Calculated properties

RPA@r2SCAN gives LaSe2 (lanthanum diselenide) [No. 12] an energy of formation of -1.83 eV per atom.